Computed values

- dissociation of adsorbed AlH(CH3) into adsorbed AlH and CH3 on the Al-terminated Ni2Al3(10-11) surface: harmonic transition-state theory on r2SCAN+rVV10//rev-vdW-DF2 (remark: the same calculation in rev-vdW-DF2 missed its lab check on barriers) log10 of the forward rate constant in s⁻¹ (200 °C) 6.4, log10 of the forward rate constant in s⁻¹ (300 °C) 7.4, log10 of the forward rate constant in s⁻¹ (400 °C) 8.1, log10 of the backward rate constant in s⁻¹ (300 °C, per site at unit coverages) 6.2
- Pbcn-phase HfO2 with La substituting 6.25% of the cations, compensated by O vacancies at 1.56% of O sites, clamped to the polar phase's (001) plane at -2% biaxial strain, in its own lowest orientation, one quasi-random Hf30La2O63 cell: r2SCAN+rVV10 volume per cation site 36.28 Å³, mean in-plane stress (positive if tensile) -2.9 GPa
- (0001)-oriented wurtzite-type ZnO between Co(0001) electrodes at zero bias, 8 cation planes thick, hcp Co strained to fit the film, abrupt single-domain model: RPBE on r2SCAN+rVV10 geometries (remark: the same calculation in HSE06 missed its lab check; an electrode reconstructed; carriers spilled into the film in r2SCAN+rVV10, so barriers and fields reflect a pinned band edge, not the interface) electron barrier (interface that the polarization points away from) -0.72 eV, electron barrier (interface that the polarization points toward) 0.10 eV, hole barrier (interface that the polarization points away from) 1.62 eV, hole barrier (interface that the polarization points toward) 0.81 eV
- the aqueous equilibrium [Hg(H2O)6]²⁺ + C5H7O2⁻ ⇌ [Hg(C5H7O2)(H2O)3]⁺ + 3 H2O, ligand, in any protonation state: acetylacetonate: ωB97M-V/SMD//B3LYP-D4 with 12 explicit outer waters (remark: this method missed its lab check; the method's mean absolute error on like measurements is 2.5 log units) log10 of the binding constant at 25 °C 12.6, standard Gibbs energy of reaction at 25 °C -71.7 kJ/mol
- bare TiN(100) slab, one impact of a neutral 50 eV Ar atom, incident at 55° from the normal, on a line that passes 1.00 Å from N at the top and 0.68 Å from Ti 0.2 Å below the top, slab at 0 K, at the moment of the greatest force on the projectile: RPBE on r2SCAN geometries (remark: not checked against measurements; one trajectory, not a mean) potential energy (relative to the slab at rest and the projectile far away) 18.94 eV
- the gas-phase protolysis InCl3 + CH3C(O)OH → In(CH3C(O)O)Cl2 + HCl: r2SCAN-D4//ωB97X-D3(BJ) (remark: the same calculation in ωB97M-V missed its lab check on activation energies; the saddle lies below the separated products) activation enthalpy at 298 K (from separated reactants, singlet path) -20.0 kJ/mol
- aniline adsorbed on AlN(10-10), with one OH on each top Al and one H on each top N, coverage 1.08 per nm², intact: r2SCAN+rVV10 (remark: the surface is metastable, as it has a lower form) deformation energy of the surface 0.19 eV, deformation energy of the adsorbate 0.02 eV, interaction energy of the deformed adsorbate and surface -0.92 eV, nonlocal dispersion term of the adsorption energy -0.29 eV
- As_Ga near the HfO2/GaAs(110) interface, 7.1 Å into the GaAs from interface 2, the lower (110) face of GaAs against HfO2, at a site bonded to 4 As: HSE (remark: one site in one model) net spin moment (charge state +1) 1 μB, length of the As atom's shortest bond, to As (charge state +1) 2.514 Å, intrinsic atomic orbital (IAO) charge of the As atom (charge state +1) 0.22 e, largest Hirshfeld spin of one atom, on As (charge state +1) 0.19 μB
- 3C-gallium(III) phosphide, complex of a cadmium dopant on a gallium site and a silicon dopant on a gallium site, charge 0, Cs symmetry: RPBE at r2SCAN's lattice mean distance from Si to 4 P neighbours (for the defect's Si, 64-site cell, one k-point) 2.273 Å
- Ga2O3 with an amorphous structure, Ga atom (bonded to 4 O; 3.78 Å from the defect) at an O vacancy with one H 2.3 Å away (charge -1; as H on metal; the missing O was bonded to 3 Ga; the metals nearest to the vacant site are Ga at 1.0 Å, Ga at 1.7 Å, Ga at 3.0 Å, Ga at 3.5 Å and Ga at 3.6 Å): r²SCAN (remark: not checked against measurements; a learned potential made the glass; metals trap two of the electrons; includes a lasting rearrangement of the glass; without the cell's charged background, about 0.2 eV higher per unit of positive charge; with the core hole its sign may differ) initial-state Ga 1s binding-energy shift (relative to its element's mean in the defect-free film) 0.36 eV, initial-state Ga 1s binding-energy shift (relative to the same atom without the defect) 0.30 eV
- W2N in I41/amd, Pd migration by the interstitial mechanism: r²SCAN Bader charge of Pd (in the lowest state) -0.89 e, magnetic moment of Pd (in the lowest state) 0 μB, relaxation volume (in the lowest state) 22.9 Å³, shortest Pd-W distance (in the lowest state) 2.33 Å, shortest Pd-N distance (in the lowest state) 2.81 Å
- clean Ta(110), ordered monolayer of the alkyne C6H10 (R-C≡CH → RCC* + ½ H2, R = butyl), 5.21 molecules per nm², 2 per cell: r2SCAN+rVV10 on rev-vdW-DF2 geometries (remark: this kind of calculation missed its lab check; such changes were mostly too negative) change in work function on coating -0.99 eV
- bromine-terminated germanium (111) with one Ge-Br bond per top-layer atom, etch step Br2(g) → Br (on a further Br) + Br (on the site's neighbour Br and a further Br), with none of the surface's bonds parted (the first reaction of Br2 near the Ge-Ge back bond of (*Ge)3GeBr), 1.25 nm² cell: r2SCAN+rVV10 (remark: so low a frequency is only rough) lower bound on the transition state's imaginary frequency 148 cm-1
- Ru(0001), with a quarter layer of O in hcp hollows (2×2), band of the Pt-C stretch of CH3 bonded to Pt (one mode per cell) at the reacting site after the step Pt(MeCp)Me3 → Pt(MeCp)Me2* + Me*, 1.0 nm² cell: rev-vdW-DF2 (remark: such values missed their lab check in r2SCAN+rVV10; the product may have lower forms) harmonic wavenumber 512 cm-1
- fluorinated monoclinic HfO2(-111) at a coverage of 18.3 F nm⁻², one impact of a neutral 50 eV Ar atom, incident at 75° from the normal, on a line that passes 1.62 Å from F 0.6 Å above the top and 1.93 Å from F 1.8 Å above the top, slab at 0 K, depths below the host's highest atom, negative above it: r2SCAN molecular dynamics (remark: one trajectory, not a mean) gain in potential energy (at 154.1 fs) 6.30 eV, gain in potential energy (at 237.7 fs) 6.15 eV
- a bilayer of HfSSe (S-Hf-Se from the bottom) on HfS2 in AbC AbC stacking, sites lettered from the bottom, anions in capitals, strained to a common lattice: LDA (remark: not checked against measurements) valence band maximum relative to the vacuum above -5.752 eV, conduction band minimum relative to the vacuum above -5.457 eV
- reaction Ti(CH3CH(CH3)O)* → Ti* + CH3CH(CH3)O* on Si/Ti-terminated C54-TiSi2(131) (axes a < b < c): r2SCAN+rVV10//rev-vdW-DF2 (remark: the same calculation in rev-vdW-DF2 missed its lab check) activation barrier from the adsorbed reactant 0.76 eV
- reaction SiH3N(CH3)2* → N(CH3)2* + SiH3* on Si-terminated CoSi2(111) precovered with 2.7 Me-amd per nm², 1.49 nm² cell, Me-amd: N,N'-dimethylacetamidinate: optB88-vdW//rev-vdW-DF2 (remark: the same calculation in rev-vdW-DF2 missed its lab check on clean surfaces' barriers; the layer has a lower arrangement that the search missed; the layer rearranges into a higher form than its reference, and a lower one may exist; only an estimate, as no saddle converged; it binds differently on the clean surface; the clean surface's cell may differ in width; the clean surface's value is doubtful) energy of the transition state less that on the clean surface, both relative to the gas 0.89 eV
- amorphous InGaZnO_x (In/Ga/Zn molar ratio 1/2/1), O atom (bonded to 1 In, 1 Ga and 1 Zn at 1.88 to 2.14 Å), defect-free, quenched sample 6: LAK on r2SCAN geometries (remark: such values missed their lab check; a learned potential made the glass) quadrupole coupling C_Q of ¹⁷O 1.87 MHz
- second intermediate of Si–N bond scission in Si(NH2)2F–N(SiH3)2 (silicon nitride cluster model) by H3PO4 plus H3O⁺ in aqueous solution, 3 further explicit waters, etchant at 1 mol/L, its parts already together, associative path; at this point: adduct: ωB97M-V/SMD//B3LYP-D4 Si-N Wiberg bond order (bond to the leaving group) 0.75, intrinsic atomic orbital charge on the central Si 1.86 e, intrinsic atomic orbital charge on the leaving N -1.35 e, Si-O Wiberg bond order (new bond) 0.65
- MoSi2 in I4/mmm, Re migration by the vacancy mechanism, on Mo's site, paired with a vacancy of Mo: PBEsol on r2SCAN geometries (remark: not checked against measurements; may not be converged with the cell's size; a structure wasn't relaxed in its final electronic state) solute-vacancy binding energy (positive if they attract) 0.15 eV
- amorphous InGaZnO_x (In/Ga/Zn molar ratio 5/1/6), Zn atom (with a share of the trapped electrons; neighbours O at 2.00, 2.24 and 2.26 Å; H at 1.67 Å; nearest metal Zn at 2.46 Å; 1.67 Å from the defect) at an O vacancy with one H 2.7 Å away (charge -1; as H on metal; the missing O was bonded to 1 In and 3 Zn; the metals nearest to the vacant site are Zn at 1.6 Å, Zn at 1.8 Å, In at 2.0 Å, Zn at 2.2 Å and Zn at 3.1 Å): r²SCAN (remark: a learned potential made the glass; it may ionize in a larger cell; metals trap two of the electrons, and in HSE06 such forms are almost never as stable as charge +1) gain of s electrons in the atom's sphere (relative to the same atom without the defect) 0.07
- alpha-Al2O3 in R-3c, Ta on Al's site, charge 0, spin 1, about C3 symmetry, nucleus: Al with 6 O at 1.84 to 1.98 Å, 3.57 Å from the atom with the most spin, mean of 3 alike: HSE (remark: the isotropic part lacks core polarization) isotropic ²⁷Al hyperfine coupling a 10.3 MHz, axial ²⁷Al hyperfine coupling b (A∥ = a + 2b) 0.73 MHz
- hydroxylated m-ZrO2(001) (7.5 μ-OH per nm²), band of the O-H stretch of OH bonded to Hf and two Zr (one mode per cell) at the reacting site after the step O-H* + HfCl4 → O-HfCl3* + HCl, 1.1 nm² cell: GGA-PBEsol (remark: not checked against measurements; the product may have lower forms; rough, from few k-points) infrared intensity (per cell, summed over both in-plane directions) 250 km/mol
- clean Cu(100), O atom (in CO; bonded to C) of reacted Mo(CO)6 (split into C5MoO5 (on Cu) and CO (on Cu)), coverage 0.99 per nm²: RPBE ΔSCF on r2SCAN+rVV10 geometries (remark: its lab check passed, but had no case like this; other products may be lower) core-level O 1s binding energy (from the Fermi level, calibrated to one measured line) 530.77 eV
- hexagonal hafnium diboride (HfB2) in No. 191, zinc dopant on a boron site: PBEsol on r2SCAN geometries (remark: not checked against measurements; may not be converged with the cell's size) solution energy (against bulk Zn and bulk B) 3.13 eV
- reaction Co(Me-amd)2* + H* → Co(Me-amd)* + HMe-amd* on Co/Si-terminated CoSi(100) precovered with 10.2 H per nm², 1.56 nm² cell, HMe-amd: N,N'-dimethylacetamidine, Me-amd: N,N'-dimethylacetamidinate: rev-vdW-DF2 (remark: this method missed its lab check on clean surfaces' barriers; a lower minimum lies just before the saddle; DFT didn't follow the whole path) activation barrier from the separately adsorbed reactants 1.28 eV
- Sr-doped antipolar orthorhombic Pbca ZrO2 with 6.25% Sr on the cation sites and 3.12% charge-compensating O vacancies on the O sites, clamped to the polar phase's (111) plane at +2% biaxial strain, in its own lowest orientation, one quasi-random Zr30Sr2O62 cell: GGA-PBEsol (remark: not checked against measurements) energy relative to the monoclinic film -15.6 meV per formula unit
- amorphous InGaZnO_x (In/Ga/Zn molar ratio 4/1/1), O atom (bonded to 4 In; 3.61 Å from the defect) at interstitial H (charge -1; as a hydroxyl; nearest metals In at 2.5 Å, In at 2.7 Å, In at 2.8 Å, In at 3.2 Å and In at 3.3 Å): LAK on r2SCAN geometries (remark: such values missed their lab check; a learned potential made the glass; metals trap two of the electrons, and in HSE06 such forms are almost never as stable as charge +1; includes a lasting rearrangement of the glass; the sign means little, as η is near 1) quadrupole coupling C_Q of ¹⁷O -2.23 MHz
- amorphous SiO2 presenting 1.4 free OH per nm², ligand transfer O* + WOF4 → O-WOF3* + F*, which hands F to a top Si atom (originally bonded to 4 O), 1.45 nm² cell: r2SCAN+rVV10 (remark: one patch of a glass that a learned potential made; the site is in a strained three-membered ring; the surface is metastable, as it has a lower form) zero-point correction to the activation barrier (from the adsorbed state) -0.04 eV, zero-point correction to the transition-state energy (relative to the separated reactants) 0.01 eV, zero-point correction to the adsorption energy before reaction 0.05 eV, zero-point correction to the reaction energy (from the separated reactants to the product) 0.05 eV
- Zn2SnO4 (P4122):Ta_Sn 12.5%, 1.5×10²¹ cm⁻³, periodic array of neutral dopants, at the undoped r2SCAN lattice, no spin-orbit coupling: r²SCAN (remark: the same calculation in HSE06 missed its lab check) optical effective mass along c (undoped host with as many electrons in rigid bands) 0.465 m_e, optical effective mass perpendicular to c (undoped host with as many electrons in rigid bands) 0.474 m_e
- cyclo[CCHCHCHCH] adsorbed on Si-terminated NiSi2(111) precovered with 5.2 CH3 per nm², 1.15 nm² cell: rev-vdW-DF2 (remark: this method missed its lab check on clean surfaces) formation energy (against CH4(g) and H2(g)) 6.08 eV, change in adsorption energy from the clean surface (positive if weaker) 0.53 eV